| Formula | Symmetry | System | Functional | Remark | Formation energy E$_f$ [eV] |
|---|---|---|---|---|---|
| H$_3$ISr$_2$ | P-3m1 | neutral H monovacancy (12-fold site), 24-atom cell, from the pure elements | PBE+D4 | - | 1.2 |
| GaInSeTe | - | neutral Te monovacancy in a sheet, 36-atom cell, from the pure elements | PET-OMat-S (machine-learned potential) | - | 1.1 |
| Al$_5$As$_4$Sb | I-4m2 | neutral As monovacancy (site 2 of 2), 30-atom cell, from the pure elements | DFT-PBE | doubtful: it includes the strain energy of another functional's geometry | 3.9 |
| O$_9$Pb$_3$Ti$_2$Zr | Pm | neutral Pb monovacancy (8-fold site), 30-atom cell, from the pure elements | DFT-PBEsol | - | 3.7 |
| Sn3Ge4Si3 | Cm | neutral Ge-on-Si antisite (next to 1 Ge and 3 Si), 30-atom cell, from the pure elements | DFT-PBEsol | - | -0.1 |
| CoCu2Al3 | P4/mmm | neutral Co-on-Al antisite (next to 6 Al and 8 Cu), 24-atom cell, from the pure elements | DFT-PBEsol | - | 0.3 |
| Cd3HgSTe2Se | Cm | neutral Se vacancy, 32-atom cell, from the pure elements | DFT (r2SCAN) | - | 2.1 |
| Al$_2$NP | P3m1 | neutral O interstitial, under -2% of biaxial strain in the (0001) plane (on the ordered crystal's own axes), 36-atom cell, from the pure elements | DFT-PBEsol | - | -2.1 |
| AlInN$_2$Ti$_4$ | P-6m2 | neutral Ti monovacancy (site 1 of 2), 32-atom cell, from the pure elements | DFT-PBE | - | 3.4 |
| pyrochlore Mn$_2$O$_7$Y$_2$ | - | neutral Y monovacancy, 44-atom cell, from the pure elements | DFT-PBE | doubtful: it includes the strain energy of another functional's geometry | 10.8 |
| GeO$_8$SiSn$_2$ | Cmm2 | neutral O monovacancy (site 3 of 4), 24-atom cell, from the pure elements | DFT (r2SCAN) | - | 4.2 |
| C$_5$Hf$_2$Ta$_3$ | C2/m | neutral Ta monovacancy (site 2 of 2), 30-atom cell, from the pure elements | DFT-PBE | - | 5.3 |